Computed values

At the r2SCAN meta-GGA level, N4Ti3V [R-3m] shows a ΔHf of -1.78 eV atom⁻¹.
According to r2SCAN meta-GGA, Fe3IrCd [Cmcm] has a ΔHf of -0.10 eV atom⁻¹.
According to r²SCAN+rVV10, I2Sr [P-3m1] has a ΔHf of -1.93 eV atom⁻¹. Experimentally, I2Sr (Pbca) has a formation enthalpy of -558.1 kJ/mol, or -1.928 eV/atom (298 K).
At the r²SCAN+U level, NiO4Sc2 [P4_122] shows a ΔHf of -3.07 eV atom⁻¹.